Computed values

γ-calcium metaphosphate [Cc] | r2SCAN meta-GGA | elastic constant C46: -0.5 GPa